Calculated properties

Within r2SCAN+rVV10, V_O near the GeO2/Ge(001) interface (1.9 Å into the amorphous GeO2 from interface 1, total charge 0, reaction: Ge-Ge + H2O → Ge-OH + H-Ge) (remark: one path at one site in one model; may include a change elsewhere in the stack; the products have a lower arrangement; not checked against measurements) is found to have an energy change from the isolated neutral site and gaseous H2O to the final state of 0.08 eV.
interstitial H in amorphous In-Sn-O with an In/Sn atomic ratio of 9/1 was studied in DD-PBE0 (remark: a learned potential made the glass; not checked against measurements; some of its traps are shallow in r2SCAN, and may ionise in a larger cell), where its standard deviation of the ε(+1/-1) transition level across defect sites equals 0.28 eV and its standard deviation over sites of the transition level ε(+1/-1), including any exothermic hop at each charge equals 0.28 eV.
Within LAK on r2SCAN geometries, an H atom (neighbours Zn at 1.69 Å (which has 3 O), Ga at 1.79 Å (4 O); nearest O at 2.46 and 2.51 Å) at interstitial H (charge -1; as H on metal; nearest metals Zn at 1.7 Å, Ga at 1.8 Å, Ga at 2.7 Å, Zn at 2.8 Å and Zn at 3.0 Å) in amorphous Ga-Zn-O with Ga:Zn = 1:2 (remark: such values missed their lab check, which had only other elements; a learned potential made the glass; usually not the lowest form at this charge; includes a lasting rearrangement of the glass) is found to have a C_Q(²H) of 0.064 MHz and an EFG asymmetry parameter η of 0.17.
Within HISS + transition-state theory with r2SCAN prefactors, V_O defect in amorphous In-Ga-Zn oxide, In/Ga/Zn = 2/3/1 (S6 (174-atom structural model)) (remark: a learned potential made the glass; not checked against measurements; a lower path may be missing) is found to have a lg(D0 / cm² s⁻¹), charge state +2, Arrhenius fit over 100–400 °C of -0.8.
Within PBEsol ΔSCF on r2SCAN+rVV10 geometries, a Cl atom (bonded to Ta, and to Cu of the surface; one of 4 alike) of intact adsorbed TaCl5 on bare Cu(111) surface (surface coverage 1.14 nm⁻²) (remark: not checked against measurements) is found to have a ΔEB(Cl 2p3/2) + Φ(adsorbate-free surface), relative to the average over 5 Cl bonded to Ta in gaseous TaCl5 of -2.28 eV.
Within a mean-field microkinetic model on r2SCAN+rVV10//rev-vdW-DF2 (worse than guessing on published processes), tungsten thermal ALD on W(110), precursor WBr5, second reactant NH3, third reactant H2 (doses: 10 Pa for 2 s then 100 Pa for 10 s then 100 Pa for 10 s, with 5 s purges) (remark: this model missed its lab check; depends on steps whose barriers are unknown; saturation is unsure, as dense layers rebuild the surface; no growth of W; that may be false, as this functional puts deposition too far uphill) is found to have a net number of W atoms deposited per unit area per cycle at 100 °C of 0.00 atoms/nm², a net number of W atoms deposited per unit area per cycle at 200 °C of 0.00 atoms/nm², a net number of W atoms deposited per unit area per cycle at 300 °C of 0.00 atoms/nm² and a net number of W atoms deposited per unit area per cycle at 400 °C of 0.00 atoms/nm².
Within LDA, HfO2 with the monoclinic P21/c structure and dual cation substitution by Sc (12.5%) and W (6.25%) (relaxed lattice parameters and positions (zero stress), one Hf26Sc4W2O64 SQS, no configurational averaging) (remark: not checked against measurements) is found to have a one third of the trace of the optical dielectric tensor of 5.19.
Al(CH3)2 adsorbed on Al-terminated RuAl(100) precovered with 2.5 Me-amd per nm² (1.61 nm² cell, Me-amd: N,N'-dimethylacetamidinate) was studied in RPBE//rev-vdW-DF2 (remark: the same calculation in rev-vdW-DF2 missed its lab check on clean surfaces; the clean surface's cell may differ in width), where its ΔE_ads relative to the clean surface (positive = weaker adsorption) equals 1.08 eV.
Within PBEsol, zinc blende AlN with Mg on 25% of the cation sites and W on 8.33% of the cation sites (stress-free, one quasi-random Al32Mg12W4N48 cell) (remark: not checked against measurements) is found to have an a of 4.491 Å.
Within DLPNO-CCSD(T)/CBS//B3LYP-D4 plus ωB97M-V/SMD solvation, the aqueous cleavage of the Si-H bond of Si(SiH3)(OH)2-H (a cluster model of silicon) by HF with H3O⁺ (3 further explicit waters, etchant at 1 mol/L, its parts already together, associative path) (remark: this method missed its lab check; the change with temperature is unreliable) is found to have a base-10 logarithm of the per-bond Eyring rate in s⁻¹ at 80 °C and a pre-associated etchant concentration of 1 mol L⁻¹ of 0.6.
Within r2SCAN+rVV10, (Zn, Mo)-codoped t-ZrO2 (P42/nmc) with dopants on 6.25% and 6.25% of cation sites, respectively (relaxed lattice parameters and positions (zero stress), one Zr28Zn2Mo2O64 SQS, no configurational averaging) (remark: the tetragonal cell is distorted, and is tetragonal only on average) is found to have an effective CN of Zn of 4.6, an average first-shell bond length of Zn of 2.059 Å, an effective CN of Zr of 6.6, an average first-shell bond length of Zr of 2.146 Å, an effective CN of Mo of 4.1 and an average first-shell bond length of Mo of 1.811 Å.
Within HSE06+rVV10 on r2SCAN+rVV10 geometries, Cs adatom on free-standing 1L 1H-MoTe2 with one V_Mo point defect (initial adsorption site, periodic layer of 62 atoms per supercell) is found to have a HOMO level, with the atom-side vacuum level as zero of -3.98 eV and a LUMO energy referenced to vacuum at the atom-bearing face of -3.10 eV.
inward diffusion of H at the Si-terminated hexagonal MoSi2(10-11) surface (the most weakly bound atom of an adsorbed layer of 9.8 H atoms/nm² (7 per cell), with the others left on the surface, from its most stable site up to 2.15 Å deep to that 2.15 to 4.3 Å deep, no tunneling) was studied in r2SCAN+rVV10 + harmonic transition-state theory on rescaled rev-vdW-DF2 geometries and vibrations (remark: not checked against measurements), where its log₁₀[k(200 °C)/s⁻¹] equals 7.0, its log₁₀[k(300 °C)/s⁻¹] equals 8.1 and its log₁₀[k(400 °C)/s⁻¹] equals 8.8.
Within harmonic transition-state theory on RPBE//rev-vdW-DF2, the N(CH3)3* → CH3N(CH2)CH3* + H* step on Al-terminated D0₂₃-ZrAl3(110) is found to have a log10 of the forward rate constant in s⁻¹ at 200 °C of -2.2, a log10 of the forward rate constant in s⁻¹ at 300 °C of 0.4, a log10 of the forward rate constant in s⁻¹ at 400 °C of 2.3, a log10 of the backward rate constant in site⁻¹ s⁻¹ at 300 °C and unit coverages of -0.6 and a common logarithm of the reaction probability per molecule striking the surface from the gas at 300 °C of -13.6.
Within G0W0@ωB97X-D3(BJ)//ωB97X-D3(BJ), gaseous ZrMeCl2 (name: dichloro(methyl)zirconium) (remark: not checked against measurements) is found to have a negative of the energy of occupied level 7 relative to vacuum, counted from the highest, degenerate levels grouped of 14.3 eV, a negative of the energy of occupied level 8 relative to vacuum, counted from the highest, degenerate levels grouped of 22.0 eV, a negative of the energy of occupied level 9 relative to vacuum, counted from the highest, degenerate levels grouped of 24.4 eV, a negative of the energy of occupied level 10 relative to vacuum, counted from the highest, degenerate levels grouped of 37.6 eV and a negative of the energy of occupied level 11 relative to vacuum, counted from the highest, degenerate levels grouped of 38.1 eV.
Interstitial Mn at the perfect 60° dislocation in cubic elemental silicon (Si) (Fd-3m, #227) (Burgers vector 1/2⟨110⟩, line along ⟨110⟩, glide plane (111), core structure: glide set, with a 5/7 ring and its core atoms paired along the line, one defect per 15.4 Å of line) was studied in r2SCAN (remark: not checked against measurements), where its charge transition level ε(+2/+1) in the bulk, relative to the VBM equals 0.04 eV and its charge transition level ε(+1/0) in the bulk, relative to the VBM equals 0.47 eV.
the reaction intermediate for cleavage of the Si–O bond in Si(OSiH3)(OH)2-OSiH3 (SiO2 cluster model) by H3PO4 in aqueous solution (no further explicit waters, etchant at 1 mol/L, associative path; at this point: adduct) was studied in ωB97M-V/SMD//B3LYP-D4, where its Si-O WBO (bond to leaving group) equals 0.31, its IAO partial charge of the central Si equals 1.90 e and its IAO charge on the leaving O equals -0.81 e.
An O atom (bonded to 2 Ga and 1 Zn; 3.65 Å from the defect) at an O vacancy holding one H (charge -1; as H on metal; the missing O was bonded to 3 Ga; nearest metals Ga at 1.5 Å, Ga at 2.1 Å, Ga at 2.4 Å, Ga at 3.7 Å and Ga at 3.8 Å) in amorphous mixed oxide of indium, gallium and zinc in the atomic proportions 1:4:1 was studied in r2SCAN (remark: not checked against measurements; a learned potential made the glass; metals trap two of the electrons, and in HSE06 such forms are almost never as stable as charge +1; without the cell's charged background, about 0.2 eV higher per unit of positive charge; with the core hole its sign may differ), where its O 1s BE shift (initial state only) vs. mean O BE of the defect-free film equals -0.03 eV and its initial-state O 1s core-level shift (CLS) from the same atom's binding energy in the pristine structure equals 0.01 eV.
Within ωB97M-V//ωB97X-D3(BJ), the gas-phase ligand exchange WH3(O)F + AlH3 → WH4(O) + AlH2F (remark: not checked against measurements) is found to have a ΔrH(298 K) of 9.0 kJ/mol, a reaction Gibbs energy ΔrG at 100 °C and 1 bar of 2.4 kJ/mol, a reaction Gibbs energy ΔrG at 200 °C and 1 bar of 0.7 kJ/mol, a reaction Gibbs energy ΔrG at 300 °C and 1 bar of -1.0 kJ/mol and a reaction Gibbs energy ΔrG at 400 °C and 1 bar of -2.7 kJ/mol.
Within r2SCAN, iridium diffusion by exchange with a vacancy in cubic zirconium(III) nitride (ZrN) (Fm-3m, #225) (replacing nitrogen, with a nitrogen-site vacancy as its partner) (remark: not checked against measurements; activation energies built on it missed their lab check) is found to have a migration barrier in all three dimensions of 3.37 eV and an energy of the highest solute–vacancy exchange transition state above the lowest-energy solute–vacancy pair of 2.63 eV.
the second TS of Si-N bond breaking in the Si₃N₄ model cluster Si(NHSiH3)(NH2)2-NHSiH3 by HF together with HCl in aqueous solution (3 further explicit waters, etchant at 1 mol/L, its parts already together, associative path; at this point: Si-O forms) was studied in B3LYP-D4/C-PCM, where its distance between the central Si and the leaving N equals 1.752 Å, its modulus of the imaginary frequency ωi equals 74 cm^-1, its Si···O distance for the bond being formed equals 2.502 Å and its angle of the bond being formed to the leaving-group bond equals 89 °.
Within PBEsol on HSE06 geometries, a defect pair of fluorine incorporated on the oxygen sublattice and strontium incorporated on the zirconium sublattice in m-zirconium(IV) oxide (charge 0, spin 1/2, on the O site with 3 Zr at a mean 2.09 Å, about C1 symmetry, nucleus: Zr with 7 O at 2.04 to 2.31 Å, 3.94 Å from the atom with the most spin) (remark: this charge is never the stable one) is found to have a spin density integrated over the atom's Voronoi cell of 0.008 electrons.
AlH2I* dissociating to AlHI* + H* on Al/Cu-terminated θ-CuAl2(101) was studied in r2SCAN+rVV10//rev-vdW-DF2 (remark: this method puts whole depositions too far uphill), where its reaction energy with each species adsorbed separately equals -0.29 eV.
aqueous Si–Ge hydrolysis (cluster: Si(GeH3)3-GeH3, model for: SiGe, reagent: H2O, assisting species: H3PO4) (3 extra explicit H2O, [etchant] = 1 M, direct route, no adduct) was studied in PBE0-D3(BJ)/SMD//B3LYP-D4 (remark: this method missed its lab check), where its Gibbs free energy of the reactant complex relative to the separated reactants at 25 °C equals 35.9 kJ/mol, its free energy at 25 °C of the bond-cleaved intermediate with a new group on the centre, relative to the isolated reactants equals 124.4 kJ/mol, its free energy at 25 °C of the second activated complex (2 hydrogen transfers) relative to the sum of the individual reactant free energies equals 124.3 kJ/mol and its ΔGPC relative to isolated reactants (T = 25 °C) equals 15.8 kJ/mol.